DFT results

According to RPBE on r2SCAN geometries, In diffusion by exchange with a vacancy in hexagonal Al1 N1 Ti2 in P63/mmc, no. 194 (substitutional on the Al site, paired with V_Al) (remark: the same calculation in r2SCAN missed its lab check; diffusion in real samples may be far faster) has a Q with thermal equilibrium vacancies (relative to bulk Al) of 3.49 eV.

According to r2SCAN+rVV10, the band of the O-H stretch of hydrogen-bonded OH bonded to two Hf (the lower in wavenumber of 2 such; one mode per cell) at the reacting site after the step N-H* + HfCl4 → N-HfCl3* + HCl on monoclinic HfO2(001) after amination, bearing bridging NH2 at 3.8 nm⁻² and bridging OH at 3.8 nm⁻² (simulation cell of 1.1 nm²) (remark: not checked against measurements; the product may have lower forms) has an IR intensity per cell from the dynamic dipole normal to the surface of 1.6 km/mol.

According to PBEsol, Pbcn-phase HfO2 with Al substituting 12.5% of the cations, compensated by O vacancies at 3.12% of O sites (epitaxial constraint: polar phase (001), biaxial strain 0%, orientation of lowest energy for this phase, 1 SQS, Hf28Al4O62) (remark: not checked against measurements) has a smallest pseudocubic lattice constant of 4.976 angstrom, a bpc (apc ≤ bpc ≤ cpc) of 5.243 angstrom and a longest pseudocubic lattice parameter of 5.534 angstrom.

According to harmonic transition-state theory on RPBE//rev-vdW-DF2, the bond scission step SiH3N(C(CH3)(NCH(CH3)2))(CH(CH3)2)(a) → SiH2N(C(CH3)(NCH(CH3)2))(CH(CH3)2)(a) + H(a) on the Cu(111) facet (remark: a lower, chelated state may have been missed; the reactant is unbound in this method, so this means little) has a lg(k_fwd/s⁻¹) at 200 °C of 12.9, a lg(k_fwd/s⁻¹) at 300 °C of 12.9 and a lg(k_fwd/s⁻¹) at 400 °C of 13.0.

According to PBEsol on HSE06 geometries, a nearest-neighbor O_P–H_i pair in zinc-blende InP in F-43m, no. 216 (charge +1, spin 1/2, about C3v symmetry, nucleus: P with 4 In at 2.55 to 2.56 Å, 8.11 Å from the atom with the most spin, mean of 3 alike) (remark: this charge is never the stable one; the isotropic part lacks core polarization; in a test radical the isotropic part was over 25% off the all-electron value) has an isotropic ³¹P hyperfine coupling constant of 29.6 MHz and an anisotropic part of the ³¹P hyperfine tensor, (A∥ − a_iso)/2 of 4.93 MHz.

According to HISS + transition-state theory with r2SCAN prefactors, interstitial hydrogen in amorphous indium gallium oxide (In:Ga = 1:1) (180-atom model no. 1) (remark: a learned potential made the glass; the activation energy is too high, to judge by measurements) has a log10 of the defect diffusion coefficient in cm²/s for charge state +1 at 100 °C of -24.0.

At the LAK on r2SCAN geometries level, a Zn atom (bonded to 4 O at 1.90 to 2.05 Å) (the higher in coupling of 2 such) in amorphous In-Zn mixed oxide with a molar In-to-Zn ratio of 1:3 (pristine structure from quench run 6) (remark: such values missed their lab check; a learned potential made the glass) shows a nuclear quadrupole coupling constant C_Q of ⁶⁷Zn of 21.9 MHz.

According to r2SCAN+rVV10//rev-vdW-DF2, the reaction H2* → 2 H* on Si-terminated tetragonal WSi2(112) precovered with 4.8 CH per nm² (1.24 nm² cell) (remark: the same calculation in rev-vdW-DF2 missed its lab check on clean surfaces' barriers; the surface itself rearranges; it binds differently on the clean surface) has a ΔEa,app (covered − clean), with gas-phase reference states of 0.02 eV.

At the rev-vdW-DF2//r2SCAN+rVV10 level, the reaction Cl* + H* → HCl(g) (recombinative desorption) at two top atoms that face each other across a trough (Al-Cl and Sb-H) on otherwise clean AlSb(110) (1.61 nm² cell) (remark: r2SCAN+rVV10 missed its lab check on barriers; a lower path may exist; no saddle was found) shows an E_act of 1.24 eV.

According to PBEsol on HSE06 geometries, Mo_Zn in wurtzite ZnO (charge +3, spin 1/2, about Cs symmetry, nucleus: O with 3 Zn at 1.95 to 1.98 Å and 1 Mo at 2.16 Å, 2.16 Å from the atom with the most spin) (remark: the sign means little, as η is near 1) has a ¹⁷O quadrupole coupling constant of 0.22 MHz.

According to BEEF-vdW + harmonic transition-state theory on rescaled rev-vdW-DF2 geometries and vibrations, F diffusing outward at the Mo(111) surface (F coverage 1.9 nm⁻², lowest-energy subsurface site (depth ≤ 2.15 Å) → lowest-energy adsorption site) (remark: not checked against measurements) has a lg(k/s⁻¹) at 200 °C of 5.3, a lg(k/s⁻¹) at 300 °C of 6.6 and a lg(k/s⁻¹) at 400 °C of 7.5.

According to TASK on r2SCAN+rVV10 geometries, a short-circuited W(110)/wurtzite Al0.67Sc0.33N(0001)/W(110) capacitor (8 cation planes thick, ordered alloy with zigzag chains of the rarer cation, bcc W strained to fit the film, abrupt single-domain model, with 1 N added for each outermost cation at its top interface, polarized away from the top interface) (remark: not checked against measurements; an electrode reconstructed) has a Δ(E_CBM − EF) at the top interface relative to the stoichiometric termination of 1.65 eV.

At the r2SCAN level, Si3Ge (P-4m2) with Bi on 1.04% of the Si sites (3.8×10²⁰ cm⁻³) (ordered alloy, periodic array of neutral dopants, site beside 2 Si and 2 Ge, at the undoped r2SCAN lattice, site symmetry mm2, no spin-orbit coupling) (remark: the same calculation in HSE06 missed its lab check; another form is close in energy, and other methods may prefer it) shows a calculated energy gap change of the dopant-free host with an equal number of excess electrons in a homogeneous neutralizing background of 0.000 eV.

According to RPBE//r2SCAN+rVV10, the ligand transfer F* + AlCl(CH3)2 → CH3* + AlFCl(CH3), which hands CH3 to a top Zr atom (originally bonded to 6 F) on β-phase ZrF4(-111) (cell area 1.80 nm²) (remark: not checked against measurements) has a reactant adsorption energy before reaction (negative means binding) of -0.23 eV, an energy change of reaction, separated reactants to products after desorption of 0.63 eV, a reaction energy to the adsorbed products, referenced to the separated reactants, excluding desorption of 0.20 eV and a desorption energy of the volatile product of 0.44 eV.

According to HISS, a nearest-neighbor S_N–H_i pair in wurtzite GaN in P63mc, no. 186 (total magnetic moment 1 μB for q = +1 and 0 μB for q = 0, metastable configuration at q = +1) (remark: one charge is never the lowest (negative U); the pair isn't bound at some charges; such values missed their lab check) has a lattice relaxation energy in charge state +1, starting from the relaxed structure of charge state 0 of 0.93 eV, a dimensionless Huang–Rhys coupling constant S for the defect relaxing in charge state +1 from its charge 0 geometry of 21, an effective phonon frequency ħΩ for charge state +1 in the +1/0 configuration coordinate diagram of 41 meV, a lattice relaxation energy in charge state 0, starting from the relaxed structure of charge state +1 of 1.26 eV, a dimensionless Huang–Rhys coupling constant S for the defect relaxing in charge state 0 from its charge +1 geometry of 23 and an effective phonon frequency ħΩ for charge state 0 in the +1/0 configuration coordinate diagram of 53 meV.

According to harmonic transition-state theory on RPBE//rev-vdW-DF2, the reaction Rh(EtCp)(cod)* → Rh(cyclo[C(CHCH3)CHCHCHCH])(cod)* + H* on Rh(111) precovered with 7.6 O per nm² (1.57 nm² cell, cod: 1,5-cyclooctadiene) (remark: the layer has a lower arrangement that the search missed; the layer rearranges into a higher form than its reference, and a lower one may exist; the search may have missed a lower arrangement of the layer; any barrier to entering the layer is left out; may be too fast, as any rise to the separated fragments isn't counted) has a log10 γ (reaction probability per gas-phase collision with the surface, no blocking by the layer, 300 °C) of -23.0.